Task: estimate the r2SCAN+rVV10 result for the reaction Hf(NMe2)4 → C8H23HfN4* + H* (by C-H scission; Hf(NMe2)4 = tetrakis(dimethylamido)hafnium) at a full inhibitor layer of phenylphosphonic acid (bound by PhPO3H2 → PC6H6O3* + ½ H2; 2.0 per nm²) on bare (110) face of tungsten (1.48 nm² cell) (remark: an unconfirmed saddle; other bonds change too).
Answer: transition-state Bader charge of the reacting W atom 0.18 e, transition-state Bader charge of the reacting C atom 0.30 e and transition-state Bader charge of the reacting H atom -0.30 e